DFT results

GGA-PBE gives Ti3Ta2Al11 (space group P4mm) (under uniaxial strain of +1.2% in the [100] direction) a density of states within about 0.4 eV of the Fermi level of 0.408 states/eV per atom.